Calculated properties

We ran PBEsol ΔSCF on r²SCAN+rVV10 geometries on a C atom (in a molecule with no bond to the surface; bonded to 2 H, C and Ru) of intact adsorbed RuCpEt(CO)2 on am-SiO₂ with a surface OH concentration of 4.1 per nm² (coverage 0.69 × 10¹⁴ cm⁻²) (remark: not checked against measurements; one small patch, and a learned potential made the glass; the surface is metastable, as it has a lower form) and found that its core-level C 1s binding-energy shift (relative to C bonded to 2 H, C and Ru in gaseous RuCpEt(CO)2) is -0.64 eV.